Calculated properties

With r²SCAN, we obtain for La4Cu3Ge (Pmm2) a number of electrons in occupied 5d states per La atom of 2.3, a centroid of the occupied La 5d PDOS (EF = 0) of -1.63 eV, a number of electrons in occupied 4f states per La atom of 0.1, a centroid of the occupied La 4f PDOS (EF = 0) of -1.33 eV, a number of electrons in occupied 3d states per Cu atom of 9.7 and a centroid of the occupied Cu 3d PDOS (EF = 0) of -3.20 eV.